titanium(III) nitride (TiN) [Fm-3m], freestanding NW (wire axis ∥ [111], D = 0.94 nm), 54 atoms per repeat, as Ti27N27, 300 K, current along the wire by RPBE on rescaled r²SCAN geometries (remark: not checked against measurements; functionals differ widely on its moments; the k-mesh may miscount a channel) => ballistic conductance 2.58 G₀, ballistic conductance per cross-sectional area 0.280 ×10¹⁵ S/m², ratio to the bulk's ballistic conductance per area 0.217, ratio to the bulk's conductivity (at the same constant relaxation time) 0.0512, share of the ballistic conductance in the majority spin channel 45 %
RhSi [P213], free-standing 1.04 nm diameter [111] nanowire, 54 atoms per repeat, as Rh27Si27, 300 K, current along the wire by DFT (r2SCAN) (remark: not checked against measurements; partly reconstructed from the ideal cut) => ballistic conductance (Fermi level shifted by -0.2 eV) 1.30 G₀, ballistic conductance (Fermi level shifted by -0.1 eV) 0.989 G₀, ballistic conductance (Fermi level shifted by +0.1 eV) 1.26 G₀, ballistic conductance (Fermi level shifted by +0.2 eV) 1.46 G₀
NbAs [I41md], free-standing 0.8 nm diameter [110] nanowire, 14 atoms per repeat, as Nb7As7, 300 K, current along the wire by RPBE on rescaled r²SCAN geometries (remark: not checked against measurements; partly reconstructed from the ideal cut) => ballistic conductance 2.34 G₀, ballistic conductance per cross-sectional area 0.354 ×10¹⁵ S/m², ratio to the bulk's ballistic conductance per area 5.87, ratio to the bulk's conductivity (at the same constant relaxation time) 3.87
Ru [P63/mmc], free-standing 0.94 nm diameter [2-1-10] nanowire, 14 atoms per repeat, 300 K, current along the wire by PBEsol on rescaled r²SCAN geometries (remark: not checked against measurements; functionals differ widely on its moments; its moments gain little, and may vanish with more k-points) => ballistic conductance 16.2 G₀, ballistic conductance per cross-sectional area 1.81 ×10¹⁵ S/m², ratio to the bulk's ballistic conductance per area 1.23, ratio to the bulk's conductivity (at the same constant relaxation time) 0.712
tantalum(III) nitride (TaN) [P-6m2], freestanding NW (wire axis ∥ [10-10], D = 0.46 nm), 8 atoms per repeat, as Ta4N4, 300 K, current along the wire by PBEsol on rescaled r²SCAN geometries (remark: not checked against measurements; partly reconstructed from the ideal cut) => ballistic conductance (Fermi level shifted by -0.2 eV) 0.0129 G₀, ballistic conductance (Fermi level shifted by -0.1 eV) 0.0003 G₀, ballistic conductance (Fermi level shifted by +0.1 eV) 0.0006 G₀, ballistic conductance (Fermi level shifted by +0.2 eV) 0.0283 G₀
MoSi2 [I4/mmm], free-standing 0.95 nm diameter [110] nanowire, 24 atoms per repeat, as Mo8Si16, 300 K, current along the wire by PBEsol + non-self-consistent spin-orbit coupling on rescaled r²SCAN geometries (remark: not checked against measurements; partly reconstructed from the ideal cut; functionals differ widely on its moments; the k-mesh may miscount a channel) => ballistic conductance 3.83 G₀, ballistic conductance per cross-sectional area 0.421 ×10¹⁵ S/m², ratio to the bulk's ballistic conductance per area 3.48, ratio to the bulk's conductivity (at the same constant relaxation time) 1.31
dipalladium silicide (Pd2Si) [P-62m], freestanding NW (wire axis ∥ [2-1-10], D = 0.58 nm), 12 atoms per repeat, as Pd8Si4, 300 K, current along the wire by RPBE on rescaled r²SCAN geometries (remark: not checked against measurements; partly reconstructed from the ideal cut; gapped, so only thermal carriers conduct and the value is very unsure) => ballistic conductance 1.17 G₀, ballistic conductance per cross-sectional area 0.336 ×10¹⁵ S/m², ratio to the bulk's ballistic conductance per area 0.936, ratio to the bulk's conductivity (at the same constant relaxation time) 0.398
CuAl2 [I4/mcm], free-standing 0.48 nm diameter [001] nanowire, 6 atoms per repeat, as Al4Cu2, 300 K, current along the wire by PBEsol on rescaled r²SCAN geometries (remark: not checked against measurements; gapped, so only thermal carriers conduct and the value is very unsure) => ballistic conductance 0.826 G₀, ballistic conductance per cross-sectional area 0.354 ×10¹⁵ S/m², ratio to the bulk's ballistic conductance per area 0.310, ratio to the bulk's conductivity (at the same constant relaxation time) 0.161
gold (Au) [Fm-3m], freestanding NW (wire axis ∥ [100], D = 1.07 nm), 21 atoms per repeat, 300 K, current along the wire by RPBE on rescaled r²SCAN geometries (remark: not checked against measurements) => ballistic conductance (Fermi level shifted by -0.2 eV) 9.92 G₀, ballistic conductance (Fermi level shifted by -0.1 eV) 10.0 G₀, ballistic conductance (Fermi level shifted by +0.1 eV) 11.8 G₀, ballistic conductance (Fermi level shifted by +0.2 eV) 11.2 G₀
elemental tantalum (Ta) [Im-3m], freestanding NW (wire axis ∥ [110], D = 0.44 nm), 4 atoms per repeat, 300 K, current along the wire by PBEsol + non-self-consistent spin-orbit coupling on rescaled r²SCAN geometries (remark: not checked against measurements; run without spin, though it may be magnetic) => ballistic conductance (Fermi level shifted by -0.2 eV) 3.94 G₀, ballistic conductance (Fermi level shifted by -0.1 eV) 3.99 G₀, ballistic conductance (Fermi level shifted by +0.1 eV) 3.87 G₀, ballistic conductance (Fermi level shifted by +0.2 eV) 3.46 G₀
columbium (Nb) [Im-3m], freestanding NW (wire axis ∥ [111], D = 1.24 nm), 19 atoms per repeat, 300 K, current along the wire by RPBE on rescaled r²SCAN geometries (remark: not checked against measurements; functionals differ widely on its moments) => ballistic conductance (Fermi level shifted by -0.2 eV) 16.7 G₀, ballistic conductance (Fermi level shifted by -0.1 eV) 16.9 G₀, ballistic conductance (Fermi level shifted by +0.1 eV) 15.0 G₀, ballistic conductance (Fermi level shifted by +0.2 eV) 15.7 G₀
RhAl [Pm-3m], free-standing 0.98 nm diameter [110] nanowire, 24 atoms per repeat, as Al12Rh12, 300 K, current along the wire by DFT (r2SCAN) (remark: not checked against measurements) => ballistic conductance 5.73 G₀, ballistic conductance per cross-sectional area 0.590 ×10¹⁵ S/m², ratio to the bulk's ballistic conductance per area 1.43, ratio to the bulk's conductivity (at the same constant relaxation time) 1.15
IrAl intermetallic [Pm-3m], freestanding NW (wire axis ∥ [111], D = 0.44 nm), 6 atoms per repeat, as Al3Ir3, 300 K, current along the wire by DFT (r2SCAN) (remark: not checked against measurements; magnetic here, unlike the bulk, perhaps spuriously) => ballistic conductance 2.03 G₀, ballistic conductance per cross-sectional area 1.01 ×10¹⁵ S/m², ratio to the bulk's ballistic conductance per area 3.29, ratio to the bulk's conductivity (at the same constant relaxation time) 2.46, share of the ballistic conductance in the majority spin channel 49 %
ruthenium monosilicide (RuSi) [Pm-3m], freestanding NW (wire axis ∥ [111], D = 0.56 nm), 10 atoms per repeat, as Ru5Si5, 300 K, current along the wire by RPBE on rescaled r²SCAN geometries (remark: not checked against measurements; very sensitive to the Fermi level) => ballistic conductance 1.44 G₀, ballistic conductance per cross-sectional area 0.444 ×10¹⁵ S/m², ratio to the bulk's ballistic conductance per area 0.997, ratio to the bulk's conductivity (at the same constant relaxation time) 0.304, share of the ballistic conductance in the majority spin channel 59 %
platinum (Pt) [Fm-3m], freestanding NW (wire axis ∥ [111], D = 0.93 nm), 31 atoms per repeat, 300 K, current along the wire by DFT (PBEsol) (remark: not checked against measurements; very sensitive to the Fermi level) => ballistic conductance (Fermi level shifted by -0.2 eV) 1.66 G₀, ballistic conductance (Fermi level shifted by -0.1 eV) 4.09 G₀, ballistic conductance (Fermi level shifted by +0.1 eV) 9.39 G₀, ballistic conductance (Fermi level shifted by +0.2 eV) 6.73 G₀
iridium (Ir) [Fm-3m], freestanding NW (wire axis ∥ [111], D = 0.44 nm), 7 atoms per repeat, 300 K, current along the wire by PBEsol on rescaled r²SCAN geometries (remark: not checked against measurements; another spin state competes) => ballistic conductance (Fermi level shifted by -0.2 eV) 2.01 G₀, ballistic conductance (Fermi level shifted by -0.1 eV) 1.41 G₀, ballistic conductance (Fermi level shifted by +0.1 eV) 0.681 G₀, ballistic conductance (Fermi level shifted by +0.2 eV) 0.757 G₀